Compound, Space group, System, Method, Remark, Result
amorphous In-Ga-Zn oxide (In:Ga:Zn = 2:3:1), -, "O atom (bonded to 4 In; 3.06 Å from the defect) at an O vacancy holding one H (charge +1; as H on metal; the missing O was bonded to 1 In, 2 Ga and 1 Zn; nearest metals Ga at 1.8 Å, Zn at 2.2 Å, In at 2.4 Å, Ga at 3.1 Å and Zn at 3.5 Å)", DFT (r2SCAN), "not checked against measurements; a learned potential made the glass; includes a lasting rearrangement of the glass; without the cell's charged background, about 0.2 eV higher per unit of positive charge; with the core hole its sign may differ", initial-state O 1s binding energy relative to the average for oxygen in the defect-free film 0.20 eV; initial-state O 1s core-level binding energy shift relative to the same atom in the defect-free structure 0.05 eV
silicon (Si), -, "vacancy–Li defect pair (V_Si–Li_i), +1 charge state, spin-1, near-C_3v symmetry", PBEsol on HSE06 geometries, -, combined contribution of all lithium atoms to the net spin magnetisation 0.22 electrons; combined contribution of all silicon atoms to the net spin magnetisation 1.78 electrons
ruthenium monosilicide (RuSi), Pm-3m, "vacancy-mediated migration of Fe, Si sublattice, paired with V_Si, rich limits at the elemental references or the onset of spontaneous vacancy formation, other compounds not considered", PBEsol on r2SCAN geometries, the same calculation in r2SCAN missed its lab check; diffusion in real samples may be far faster, diffusion activation energy at the equilibrium vacancy concentration under Ru-rich conditions 3.18 eV; diffusion activation energy at the equilibrium vacancy concentration under Si-rich conditions 4.10 eV
"bare Ge(100), with buckled dimers (p(2×2))", -, "Cl atom (in Cl3Zr; bonded to Zr, and to Ge of the surface) of the adsorbed product of the step ZrCl4 → ZrCl3* + Cl*, coverage 0.78 per nm²", PBEsol ΔSCF on r2SCAN+rVV10 geometries, not checked against measurements; the product may have lower forms, Cl 2p3/2 BE shift (reference: Cl attached to Zr in ZrCl4 vapor) -2.61 eV
amorphous GaZnO_x (Ga/Zn = 5/1), -, "Ga atom (bonded to 5 O; 3.73 Å from the defect) at interstitial H (charge +1; as a hydroxyl; nearest metals Ga at 2.5 Å, Ga at 2.5 Å, Ga at 2.8 Å, Zn at 3.1 Å and Zn at 3.3 Å)", LAK on r2SCAN geometries, "such values missed their lab check; a learned potential made the glass; the sign means little, as η is near 1", ⁷¹Ga quadrupole coupling constant (C_Q) -23.2 MHz
amorphous hydrogenated silicon-rich nitride (SiN:H) with 13 atomic percent hydrogen (simulation cell Si52N56H16), -, "reaction Si-N + HBr → Si-Br + H-N of one molecule with one Si-N bond, N bound to 3 Si is displaced from Si with 1 H and 3 N ligands, at a single representative 1.75 Å bond forming Si–N–Si angles of 108° and 133°", rev-vdW-DF2 on r2SCAN+rVV10 geometries, not checked against measurements; the glass is a bond-switching model, ΔE(free molecule + empty glass → pre-reaction complex) 1.64 eV
α-cristobalite SiO2(101) with 2.4 OSiMe3 and 2.4 OH per nm², -, "C atom (in a molecule with no bond to the surface; bonded to 3 H and O; C-O 1.39 Å; one of 3 alike) of intact adsorbed Hf(OMe)4, coverage 0.61 per nm²", HSE06 ΔSCF on r2SCAN+rVV10 geometries, not checked against measurements; one of several forms of this termination, C 1s core-electron binding energy shift (ΔCEBE) from C bonded to 3 H and O in an isolated Hf(OMe)4 molecule -0.44 eV
planar-constrained hexagonal h-AlN with 16.7% of the cations replaced by Mg and 16.7% by Si, -, "on a wurtzite-phase (0001) template at 0% epitaxial strain, single quasirandom Al32Mg8Si8N48 supercell", DFT (LDA), not checked against measurements, lattice parameter a 3.100 Å; c-axis length 4.380 Å
amorphous In-Ga-Zn-O (In:Ga:Zn = 4:2:3), -, "O atom (neighbours Zn at 2.01 Å (which has 5 O), In at 2.15 Å (5 O), In at 2.22 Å (6 O), In at 2.24 Å (5 O)), defect-free quenched configuration #5, spectral broadening 1 eV, measured ZnO peak used as the energy calibration standard", LAK with a full core hole on r2SCAN geometries, such values missed their lab check; a learned potential made the glass, "X-ray absorption onset E_onset at the O K edge (0.25 Mb criterion) 531.60 eV; O K-edge XAS centroid (528–548 eV) 538.34 eV; E_peak (O K-edge XAS, peak 1 of 3) 533.2 eV; absorption peak position E_peak at the O K edge (peak 2 of 3) 539.4 eV; O K-edge absorption peak energy (3rd of 3 peaks) 542.3 eV"
a free-standing (001) film of 6 cation layers cut from monoclinic (P21/c) Hf0.5Zr0.5O2, -, "Hf and Zr in alternate planes, 2×1 cell, bare, doped with 1 Ta for Hf and 1 N for O per 53 Å² cell, dopants in the outermost cation layer at the face with the lower vacuum level before doping", one-shot HSE06 on r2SCAN+rVV10 orbitals and geometries, the same calculation in r2SCAN+rVV10 missed its lab check, "segregation energy from the film center, negative if favorable -0.649 eV per Ta"
hydroxylated bixbyite Y2O3(111) with 3.1 bridging OH/nm², -, "reaction O-H* + WF6 → O-WF5* + HF (first ligand exchange), 1.94 nm² supercell", r2SCAN+rVV10, not checked against measurements; a more strongly bound state lies off this path, E_ads before reaction (negative = bound) -3.33 eV
elementary step CpAl(N(CH3)2)2* → CpAl(N(CH3)2)* + N(CH3)2* over RhAl(110) with mixed Al/Rh termination, -, -, rev-vdW-DF2, "this method missed its lab check; an adsorbate's ring lies on the surface, and has nearly left its metal", reaction barrier measured from the adsorbed reactant 0.86 eV
beta-silicon nitride, P63/m, "vacancy–H defect pair (V_N–H_i), 3-coordinate N site, mean N–Si bond length 1.74 Å, spin-only moments 1 μB (charge -1) and 0 μB (charge -2), charge -1 in a higher-lying local minimum", HSE06 + one-dimensional multiphonon theory, "one charge is never the lowest (negative U); other routes probably dominate; such values missed their lab check badly, and real capture can be far faster", "σn (direct multiphonon, 300 K, q = -1) 1.6e-24 cm²; σn (direct multiphonon, 450 K, q = -1) 1.2e-23 cm²; Cn (300 K, direct multiphonon capture, defect charge q = -1 before capture) 2.2e-17 cm³/s; Ea of the electron capture cross section around 300 K, defect initially in charge state -1 0.12 eV"
"Al2O3 (amorphous, 7.2 surface F per nm²)", -, "O atom (bonded to C and Al, and to Al of the surface) of intact adsorbed AlMe2(OiPr), adsorbed at an areal density of 0.90/nm²", r2SCAN ΔSCF on r2SCAN+rVV10 geometries, "not checked against measurements; one small patch, and a learned potential made the glass; the surface is metastable, as it has a lower form; a bond of the surface opens", O 1s CLS vs. the central O of C–O–Al in gaseous Me2AlOiPr 1.62 eV; initial-state part of the O 1s shift (relative to O bonded to C and Al in gaseous AlMe2(OiPr)) 2.40 eV; final-state (screening) part of the O 1s shift (relative to O bonded to C and Al in gaseous AlMe2(OiPr)) -0.78 eV
"metal-insulator-metal stack (amorphous SiO2, TiN(001) electrodes, O excess of 1.7 atoms/nm²)", -, N atom (bonded to 5 Ti at 2.04 to 2.22 Å; 3.7 Å from the defect's centre; in the electrode's outer plane) at La on Si's site (2.9 Å into the amorphous SiO2 from the electrode's outer plane) in a stack, LAK ΔSCF on r2SCAN geometries, atoms' shifts narrowly missed their lab check; one small model of the interface; atoms move off their sites, "ΔBE (N 1s, same atom, with defect minus without) -0.76 eV"
Mo(110) with one threefold-site O atom per two top-layer Mo atoms (2×1 periodicity), -, "C atom (bonded to H and 2 C, and to 2 Mo of the surface) of intact adsorbed (benzene)(1,3-cyclohexadiene)ruthenium, adsorbed at an areal density of 0.89/nm²", RPBE ΔSCF on r2SCAN+rVV10 geometries, "not checked against measurements; partly dissociated, with a bond stretched by over 18%; at best metastable, as a reacted form is lower", "core-level C 1s binding-energy shift (relative to C bonded to H, 2 C and Ru in gaseous Ru(C6H6)(chd), a mean over 6 such atoms, after adding the adsorbate-free surface's work function) -1.21 eV"
gallium arsenide (GaAs), -, "Ga–vacancy defect pair (Ga_As–V_As), charge 0, spin 1/2, about C1 symmetry, nucleus: Ga with 1 Ga at 2.41 Å and 3 As at 2.45 to 2.50 Å, 2.41 Å from the atom with the most spin", hybrid DFT (HSE06), "rough, as it's sensitive to the k-mesh; the isotropic part lacks core polarization", gallium-69 contact hyperfine constant 44.3 MHz; axial hyperfine coupling constant b of ⁶⁹Ga (with A∥ = a + 2b) 5.77 MHz
gas-phase dissociative ionization e⁻ + Ga(OH)(Me-amd)2 → Ga(OH)(Me-amd)⁺ + Me-amd + 2 e⁻, -, "Me-amd: N,N'-dimethylacetamidinato", PBE0-D3(BJ)//ωB97X-D3(BJ), not checked against measurements, thermochemical threshold at 0 K 9.32 eV
SiH3SiH2 on the (0001) surface of ruthenium precovered with 5.9 chlorine atoms per nm², -, supercell area of 1.02 nm², RPBE//rev-vdW-DF2, the same calculation in rev-vdW-DF2 missed its lab check on clean surfaces; an adsorbate has partly split, "formation energy (reference species: SiH4(g), H2(g)) -1.39 eV"
(001)-oriented SrTiO3/SrHfO3 perovskite superlattice, -, "monoclinic Pc, 3:1 cation planes per period, zero-stress geometry", r2SCAN+rVV10, not checked against measurements; its symmetry isn't settled, O contribution to the valence band maximum 0.98; Ti character of the CBM 0.90; O character of the CBM 0.07
amorphous InZnO_x (In/Zn = 2/1), -, "In atom (neighbours O at 2.05, 2.09, 2.10, 2.14 and 2.40 Å; nearest metal Zn at 2.95 Å; 3.5 Å from the defect) at interstitial H (charge +1; as a hydroxyl; nearest metals Zn at 2.4 Å, In at 2.6 Å, In at 2.8 Å, In at 2.8 Å and In at 3.4 Å)", LAK on r2SCAN geometries, "such values missed their lab check, which had only other elements; a learned potential made the glass; includes a lasting rearrangement of the glass", ¹¹⁵In NQCC (C_Q) -249 MHz; quadrupole asymmetry parameter η 0.61
quartz-type germanium dioxide, -, "P–vacancy defect pair (P_Ge–V_Ge), charge -1, C1 symmetry, atom: the defect's O, with 1 O and 1 Ge as neighbours", DFT (r2SCAN), further local modes may be missing, angle between the adjacent O–O and O–Ge bonds 109 °
bare (111)-oriented iridium surface, -, "ordered monolayer of C6H6O (R-OH → RO* + ½ H2, R = phenyl), surface density 4.49 molecules per nm², 2 in each cell", optB88-vdW on rev-vdW-DF2 geometries, not checked against measurements; noisy by about 0.05 eV, substrate workfunction (WF) before SAM deposition 5.77 eV
amorphous InGaO_x (In/Ga = 1/1), -, "O atom (bonded to 2 In and 2 Ga at 1.92 to 2.39 Å), melt-quench model no. 8, without defects", LAK on r2SCAN geometries, such values missed their lab check; a learned potential made the glass, C_Q (e²qQ/h) of ¹⁷O 2.63 MHz
N2H4 adsorbate on a bare m-HfO2(001) slab, -, molecularly adsorbed at 0.95 per nm², ωB97M-V//r2SCAN+rVV10, "the surface is metastable, as it has a lower form", "adsorption energy, defined as E(adsorbate/surface) − E(surface) − E(free adsorbate) -2.11 eV"
PbZr0.5Ti0.5O3(001) thin-film capacitor (polar tetragonal P4mm phase) with O-terminated RuO2(101) electrodes at zero bias (short circuit), -, "11 cation planes thick, ending in (Zr,Ti)O2, ordered alloy, rutile RuO2 strained to fit the film, abrupt single-domain model, planes counted from the interface that the polarization points away from", r2SCAN+rVV10, not checked against measurements; the electrode is strained by up to 5.5%; an electrode reconstructed, "layer-projected DOS at the Fermi energy, cation layer 7 3.5e-05 per eV per cation; layer-projected DOS at the Fermi energy, cation layer 8 0.00017 per eV per cation; layer-projected DOS at the Fermi energy, cation layer 9 0.0010 per eV per cation; layer-projected DOS at the Fermi energy, cation layer 10 0.0065 per eV per cation; layer-projected DOS at the Fermi energy, cation layer 11 0.037 per eV per cation"
W(110) with no preadsorbed species, -, "band of the C-C stretch of CH bonded to two C and W (the 2nd highest in wavenumber of 3 such; one mode per cell) at the reacting site after the step aniline → NHPh* + H* (aniline dissociates at a bond to H), 1.1 nm² surface cell", DFT (PBEsol), not checked against measurements; the product may have lower forms, surface-normal component of the infrared intensity per cell 0.0 km/mol
GaP, F-43m, "C on P's site at the P core of the Lomer edge dislocation, Burgers vector 1/2⟨110⟩, line along ⟨110⟩, glide plane (001), core structure: 5/7 ring, one defect per 15.4 Å of line", HSE06 on r2SCAN geometries, "the same calculation in r2SCAN missed its lab check in Si; includes the potential of a charged line, which depends on the cell; the crystal between the cell's cores is strongly sheared", "dislocation binding energy for a Fermi level 0.37 eV above the valence band maximum, positive if attractive 1.32 eV; dislocation binding energy for a Fermi level 1.59 eV above the valence band maximum, positive if attractive 1.32 eV"
bixbyite indium oxide, Ia-3, "N–Zn defect pair (N_O–Zn_In), charge +1, spin 1/2, on the In site with 6 O at a mean 2.19 Å, about C1 symmetry, nucleus: In with 5 O at 2.09 to 2.19 Å, 3.44 Å from the atom with the most spin", hybrid DFT (HSE06), -, e²Qq/h of ¹¹⁵In 299 MHz; η 0.27; N↑ − N↓ in the atom's Voronoi cell 0.001 electrons; d-orbital spin population in the atom's PAW sphere 0.001 electrons
"Sr+Nb co-substituted ZrO2 with the tetragonal P42/nmc structure (cation-site fractions: 3.12% Sr, 6.25% Nb)", -, "fully relaxed, single Zr29Nb2SrO64 SQS", hybrid DFT (HSE06), "not checked against measurements; the tetragonal cell is distorted, and is tetragonal only on average", average high-frequency dielectric constant ε∞ 4.74
nickel (Ni), Fm-3m, under [211] uniaxial tensile stress, DFT (PBEsol), past the first instability in PBEsol, separation of the neighboring nickel atoms pulled apart most under tensile loading to 10% strain 2.623 Å; separation of the neighboring nickel atoms pulled apart most under tensile loading to 12.5% strain 2.668 Å; separation of the neighboring nickel atoms pulled apart most under tensile loading to 15% strain 2.714 Å; separation of the neighboring nickel atoms pulled apart most under tensile loading to 17.5% strain 2.761 Å; separation of the neighboring nickel atoms pulled apart most under tensile loading to 20% strain 2.807 Å; separation of the neighboring nickel atoms pulled apart most under tensile loading to 22.5% strain 2.854 Å
Ru(CH3C(CH)C(CH2)CH3) adsorbed on Al/Ru-terminated RuAl(110), -, -, optB88-vdW//rev-vdW-DF2, "the same calculation in rev-vdW-DF2 missed its lab check; some starts fell apart, so it may be short-lived", formation energy w.r.t. Ru(s) + CH4(g) + H2(g) 5.39 eV